Simulation summary

optB88-vdW on rev-vdW-DF2 geometries run on clean (110) facet of NiAl, ordered monolayer of the phosphonic acid C12H27O3P (R-PO(OH)2 → RPO3H* + ½ H2, R = dodecyl), Γ = 4.33 molecules nm⁻², 1/cell (remark: not checked against measurements) finished: reaction energy per molecule (from the uncoated surface and the gas, negative if favourable) = -3.86 eV
HSE run on Ga DB (3 N back-bonds) with Mg on the Ga site, Si₃N₄ on polar Al₀.₂₅Ga₀.₇₅N, near-interface, site in Al₀.₂₅Ga₀.₇₅N, distance to interface 1 = 0.6 Å, Al₀.₂₅Ga₀.₇₅N(0001) metal face next to Si₃N₄ (remark: one site in one model; this method missed its lab check) finished: isotropic Si-29 hyperfine coupling of the atom with the most spin (charge state -1) = -678.3 MHz